Calculated properties

We ran r2SCAN on intermetallic V$_5$Cr (#65) and found that its largest atomic moment is 1.11 μB, its magnetisation is 0.18 T, its size of the spin polarisation at Fermi level is 3 % and its lead of parallel spins over the best other order is -13 meV per magnetic atom. We ran r2SCAN on Y$_4$GaN$_3$ (yttrium gallium nitride) (#194) and found that its shear modulus is 84 GPa and its Young's modulus is 206 GPa. When La$_2$Sc$_2$Si$_2$O (#139) is calculated with PBEsol, the largest atomic moment is 0.13 μB, the magnetisation is 0.09 T and the size of the spin polarisation at Fermi level is 9 %. We ran r2SCAN, with independent particles on Hf5N2 (C2/c) and found that its film's extinction coefficient k at 365 nm is 2.14 and its film's refractive index n at 365 nm is 2.39. We ran AMSET without the carriers' screening of phonons (r2SCAN's bands fitted to HSE06's, with spin-orbit coupling) on BaAu$_2$P$_4$ (barium gold phosphide) (#70) and found that its peak power factor with holes at 600 K by AMSET along the best axis is 47.3 μW/(cm K²), its conductivity with 10¹⁹ holes per cm³ at 600 K by AMSET is 60 S/cm and its mobility with 10¹⁹ holes per cm³ at 600 K by AMSET is 37 cm²/(V s). We ran G₀W₀@r2SCAN on In$_2$AlN$_3$ (indium aluminum nitride) (#36) and found that its electrons' onset of fast impact ionisation by G0W0 is 9.3 eV, its calculated band gap by G0W0, as the ionisation rates use it is 2.25 eV, its holes' onset of fast impact ionisation by G0W0 is 5.4 eV and its lifetime of electrons 15 eV above the conduction bottom by G0W0 is 1.19 fs. We ran PBEsol on Ti3Al3C (Fd-3m) and found that its resistivity at 300 K is 122.1 μΩ cm. When the (112) face of In$_2$SnO$_5$ (indium tin oxide) (#141) is calculated with r2SCAN, the ionization potential is 7.30 eV. When CuSbP$_2$Se$_6$ (#148) is calculated with HSE06, on the structure from r2SCAN+rVV10, the electronic permittivity in HSE06 is 9.08. We ran r2SCAN on intermetallic Fe$_3$Co$_2$ (#139) and found that its bulk modulus is 196 GPa. When GeTe$_2$ (#14) is calculated with r2SCAN+rVV10, the density is 5.05 g/cm³, the energy above competing phases is 29 meV/atom and the cohesive energy is 3.04 eV/atom. When intermetallic Pt$_2$Sn(103) (#139) is calculated with r2SCAN, the surface energy is 1.25 J/m².